Computed values

Task: estimate the r2SCAN+rVV10 result for MoF6 adsorbed on a full inhibitor layer of ethanol (bound by EtOH → C2H5O* + ½ H2; 5.9 per nm²), less one molecule per cell, on pristine Mo(110) (simulation cell cross-section 1.54 nm²) (remark: the inhibitors move aside, over an unknown barrier; the reference layer relaxed to a lower form).
Answer: nearest-neighbor distance from the molecule's F to surface Mo 2.13 angstrom, Mo height of the precursor above the pristine layer's top heavy atom -0.4 angstrom and Bader net charge of the adsorbate -1.94 e